First-principles data

Within DFT-HSE06, the (100) surface plane of tetragonal Ti6RuFe (I4/mmm, no. 139) (10.6 Å slab) is found to have a work function of 4.2 eV.
Within r²SCAN+SOC, the (11-20) surface plane of trigonal La3Te2S (P-3m1, no. 164) (8.6 Å slab) is found to have a work function of 2.6 eV.